With r²SCAN+rVV10, we obtain for the reaction O-SiH2I* + H2O → O-SiH2(OH)* + HI (co-reactant's ligand exchange; following O-H* + SiH2I2 → O-SiH2I* + HI; the grafted Si is bonded to one O of the surface) on a-SiO2 surface, OH coverage 4.1 nm⁻² (A = 1.45 nm² per surface cell) (remark: one patch of a glass that a learned potential made) a lower bound on the imaginary frequency of the transition state of 126 cm-1.
With r²SCAN+rVV10, we obtain for the etch step (*O)2(*SiH)SiF + HF(g) + H2O(g) → (*O)2SiF2 + *SiH2 + H2O(g) (HF breaking the Si-Si dimer bond, with H2O as the proton's relay; O inserted in two of its back bonds) on Si(100) 2×1 with both atoms of every dimer bearing one H (surface area of 1.18 nm² per cell) a lower bound on the imaginary frequency of the transition state of 120 cm-1.